Computed values

Within ωB97X-D3(BJ), gaseous CuCl2⁻ (singlet, anion of: copper dichloride) is found to have a Cu partial atomic charge (Hirshfeld) of 0.11 e and a charge on each chlorine atom by Hirshfeld partitioning of -0.56 e.

Within ωB97X-D3(BJ), gaseous CuCp(PMe3) (name: (cyclopentadienyl)(trimethylphosphine)copper) is found to have a Cu partial atomic charge (Hirshfeld) of 0.28 e, a Hirshfeld partial charge on the cyclopentadienyl (Cp) ligand of -0.45 e and a Hirshfeld charge on the trimethylphosphine ligand of 0.17 e.